First-principles data

A pair made of an interstitial H atom and a substitutional Hf impurity at the Ge site in alpha-quartz germania (charge 0, spin 1/2, about C1 symmetry, nucleus: Ge with 4 O at 1.76 to 2.18 Å, with the most spin) was studied in DD-PBE0 on HSE06 geometries (remark: this charge is never the stable one), where its ⁷³Ge quadrupolar coupling constant equals 26.4 MHz and its spin density integrated over the atom's Voronoi cell equals 0.442 electrons.